Al5Au5Ba2 [Amm2] / DFT-r2SCAN / formation energy per atom -0.69 eV per atom
MoTaLiO6 [P2_1/c] / DFT-r2SCAN / density 6.49 g cm⁻³ / energy relative to the most stable decomposition products 53 meV per atom / cohesive energy per atom 6.10 eV per atom
PbCs2F4 [Pbcn] / DFT-r2SCAN / magnetic moment per atom 0.00 μB per atom
PbIn [P-6m2] / DFT-r2SCAN / density 9.21 g cm⁻³ / cohesive energy per atom 2.57 eV per atom / electronic DOS g(E_F) 0.49 per eV per atom
Pb2Hg2Ba [I4/mmm] / DFT-r2SCAN / density 9.97 g cm⁻³ / energy relative to the most stable decomposition products -16 meV per atom / cohesive energy per atom 2.16 eV per atom / electronic DOS g(E_F) 0.35 per eV per atom
InTlSe2 [P6_3/mmc], temperature: 600, carriers: electrons, doping: 19 / DFT-r2SCAN / second-best-axis μ_n at 600 K computed with AMSET 26 cm²/Vs / polar optical phonon (POP) fraction of intrinsic electron scattering at 600 K 96 % / μ_n from AMSET at 600 K and 10¹⁹ electrons/cm³ 62 cm²/Vs / n-type electrical conductivity from AMSET at a carrier density of 10¹⁹ cm⁻³ and T = 600 K 99 S/cm / electron DP constant 1.7 eV / electronic relative permittivity ε_el provided to AMSET 10.7
stannite InMn2CuSe4 / DFT-r2SCAN / largest atom-resolved magnetic moment 4.23 Bohr magnetons / μ_0M 0.00 T / energy of the lowest non-ferromagnetic order relative to the ferromagnetic state -83 meV per magnetic atom
ordered Na0.5Li2.5As [P4/mmm] / DFT-r2SCAN / high-frequency dielectric constant ε_∞ 7.13 / lowest zone-centre optical mode frequency 69 1/cm / wavenumber of the highest vibrational mode at the Brillouin zone center with TO–LO splitting 430 1/cm / mean polar phonon frequency 89 1/cm
NbTh2N3 [Immm] / r²SCAN+rVV10 / solar absorptance α_s (flat surface) 54 % / −Re(ε)/Im(ε) at a wavelength of 1064 nm 0.14 / reflectivity at 1064 nm 55 % / visible light transmission (VLT) at 10 nm film thickness 45 % / absolute reflectance anisotropy between polarizations at 1064 nm 21 points
In2SrAs2 [P6_3/mmc] / DFT-HSE06 / formation energy per atom -0.73 eV per atom
Ca(BF4)F [C2/c] / r²SCAN+rVV10 / cell volume per atom 14.5 Å³ per atom
CdAg2GeS4 [Pmn2_1] / DFT-r2SCAN / calculated Kane energy E_P of the lowest direct interband transition 1.33 eV
Y3Li4Ge4 [Immm] / DFT-r2SCAN / solar absorptance α_s (flat surface) 54 % / −Re(ε)/Im(ε) at a wavelength of 300 nm 0.05 / reflectivity at 300 nm 44 % / visible light transmission (VLT) at 10 nm film thickness 27 % / absolute reflectance anisotropy between polarizations at 300 nm 13 points
CrNiLi2O4 [Cmmm] / r²SCAN+U / magnetic moment per atom 0.00 μB per atom
ZnBaP2 [P2_1/m] / r²SCAN+rVV10 / calculated bandgap energy 0.00 eV
ScO(OH)·H2O [P2_1] / r²SCAN+D4 / density 2.34 g cm⁻³ / energy relative to the most stable decomposition products 30 meV per atom [observed: Sc(OH)3 (Im-3): density 2.65 g/cm³]
GaCsTe2 [I-4m2] / r²SCAN+rVV10 / density 5.29 g cm⁻³ / cohesive energy per atom 3.02 eV per atom
Y2AsO4N3 [P-1] / r²SCAN+rVV10 / total bandwidth of hyperbolic dispersion 571 1/cm / lowest polar phonon frequency 81 1/cm
Zn2Li4Te3Se [Fmm2] / DFT-HSE06 / calculated bandgap energy 2.08 eV
α-VSr2O4 / r²SCAN+U / density 5.14 g cm⁻³ / energy relative to the most stable decomposition products -20 meV per atom
ordered Hf0.5Ti0.5Ir3 [P4/mmm] / DFT-r2SCAN / cell volume per atom 14.8 Å³ per atom
WK4Cs2O6 [P-3m1] / DFT-HSE06 / calculated smallest valence-to-conduction band separation at the same k-point 3.41 eV
BiSbSe2I2 [P2_1/m] / r²SCAN+rVV10 / lowest zone-centre optical mode frequency 23 1/cm / wavenumber of the highest vibrational mode at the Brillouin zone center with TO–LO splitting 219 1/cm / mean polar phonon frequency 36 1/cm
CsKAsP2 [Fmmm] / DFT-r2SCAN / cell volume per atom 34.2 Å³ per atom
RhAsTe [P2_13] / DFT-r2SCAN / optical dielectric constant calculated with r2SCAN 21.76
ScBC [P6_3/mmc] / DFT-r2SCAN / 300 K resistivity of 8-nm-wide square nanowires calculated with the r²SCAN functional 22.0 μΩ-cm
TlAlO2 [I-42d] / r²SCAN, averaged at 300 K / avg. m_h* 1.70 m0
LiBaVO4 [I-4] / DFT-r2SCAN / formation energy per atom -2.88 eV per atom
Sc2Rh3Zn [P-3m1] / DFT-r2SCAN / formation energy per atom -0.94 eV per atom
AgInSe2 [R-3m] / r²SCAN with spin-orbit coupling / E_inv (r2SCAN, negative for inverted bands) 0.49 eV
Na4MoO5 [I4] / G0W0 with spin-orbit coupling / calculated bandgap energy 5.40 eV
AlTe6I3 [R-3c] / r²SCAN+D4, averaged at 300 K / avg. m_h* 0.86 m0